DFT results

Crystal; System; Theory; Remark; ¹⁷O quadrupolar coupling constant C_Q [MHz]
low-density a-InGaZnO4 (ρ = 5.53 g/cm³); "O atom (bonded to 1 In, 2 Ga and 1 Zn; 3.05 Å from the defect) at interstitial H (charge -1; as H on metal; nearest metals Zn at 1.6 Å, Zn at 2.0 Å, Zn at 2.6 Å, Ga at 3.1 Å and Ga at 3.2 Å)"; HSE06 on r2SCAN geometries; "such values missed their lab check; a learned potential made the glass; usually not the lowest form at this charge; the sign means little, as η is near 1"; 3.52